Computed values

[DFT (r2SCAN)] CsCl-type LaZn (space group Pm-3m): net magnetic moment μ = 0.0 μB/atom
[DFT (r2SCAN)] LaCo₂SbN (space group Cmcm): net magnetic moment μ = 0.0 μB/atom
[r2SCAN+rVV10] Fe₂WBr₁₂ (space group P-31m): net magnetic moment μ = 0.0 μB/atom
[DFT (PBE)] ordoñezite (zinc antimonate): net magnetic moment μ = 0.0 μB/atom
[DFT (PBEsol)] plumbous fluoride (space group P-62c): net magnetic moment μ = 0.0 μB/atom
[DFT (r2SCAN)] β-cadmium indium selenide (space group I-4): net magnetic moment μ = 0.0 μB/atom
[DFT (r2SCAN)] barium vanadium trisulfide (space group P2₁/c): net magnetic moment μ = 0.2 μB/atom
[DFT (r2SCAN)] CuScS2 (space group Pnma): net magnetic moment μ = 0.0 μB/atom